Computed values

According to rev-vdW-DF2, PdF4 in Fdd2, #43 has a d_min(F-F) of 2.710 Å and a nearest F–Pd separation of 1.862 Å. According to rev-vdW-DF2, orthorhombic PtF6 (remark: open d shells are described poorly without a U) has a d_min(F-F) of 2.654 Å and a nearest F–Pt separation of 1.879 Å.